First-principles data

| crystal | space group | system | functional | remark | result |
|---|---|---|---|---|---|
| TiTaIrNi5 | Pmm2 | -1.5% (010) biaxial strain, out-of-plane dimension fixed | HSE12 | - | calculated band gap 0.0 eV |
| ZnIn2SnP4 | Pmm2 | - | vdW-DF2 | doubtful: it includes the strain energy of another functional's geometry | energy relative to the I-42m order 20.02 meV/atom |
| Ba2CoZnSe6 | Fm-3m | - | SOGGA11 | doubtful | density of states within about 0.2 eV of the Fermi level 1.146 states/eV per atom |
| La2Cu2AlInGa4 | Pmm2 | (100)-plane biaxial strain: +0.75% | HSE06 | - | calculated band gap 0.0 eV |